Simulation summary

At the PBE level, the (10-10) surface of Ga3ScAl2N6 (P31m) (4.9 Å film) shows a surface energy of 1.92 J m-2.